First-principles data

| Crystal | Symmetry | Case | Theory | Remark | Isotropic ¹¹⁵In hyperfine coupling a [MHz] | Axial ¹¹⁵In hyperfine coupling b (A∥ = a + 2b) [MHz] |
|---|---|---|---|---|---|---|
| bixbyite indium(III) oxide | Ia-3 | As_O defect, charge +2, spin 1/2, about C1 symmetry, nucleus: In with 6 O at 2.10 to 2.24 Å, 3.27 Å from the atom with the most spin | HSE06 | this charge is never the stable one; the isotropic part lacks core polarization | 19.5 | 1.93 |
| zinc-blende InP | F-43m | O on P's site next to interstitial H, charge +1, spin 1/2, about C3v symmetry, nucleus: In with 1 O at 2.39 Å, 3 P at 2.52 to 2.55 Å and 1 H at 2.70 Å, 2.7 Å from the atom with the most spin, mean of 3 alike | r2SCAN on HSE06 geometries | this charge is never the stable one; the isotropic part lacks core polarization; in a test radical the isotropic part was over 25% off the all-electron value | 41.0 | 10.0 |